[DFT-PBEsol] superlattice built from repeated rutile TiO2/SnO2 (100) bilayers, 5 and 1 cation planes in turn, stress-free (remark: not checked against measurements; the rutile cell can't hold a distortion that may lower it): E_form from 0.833 rutile-type TiO2 + 0.167 rutile-type SnO2 = 38.2 meV per formula unit